{"formula": "Mn2AlSi", "sg": "P4/mmm", "xc": "hybrid DFT (HSE06)", "calculated band gap [eV]": 0.00}
{"formula": "Ti3RePt2", "sg": "P4/mmm", "xc": "DFT-PBEsol", "cell volume per atom [Å³/atom]": 15.1}